Computed values

compound, symmetry, case, functional, remark, minimum Ga-As bond length in the As core [Å], d_max(Ga–As) at the As core [Å], length of the shortest arsenic-arsenic bond at the As core [Å], d_max(As–As) at the As core [Å]
GaAs (gallium arsenide), F-43m, "Frank partial at the edge of a vacancy-type faulted loop, 1/3⟨111⟩ partial dislocation, line along ⟨110⟩, fault in the (111) plane, core configuration of lowest energy found, periodic dipoles with 18 Å between cores", DFT-r2SCAN, not checked against measurements, 2.40, 2.64, 2.52, 2.53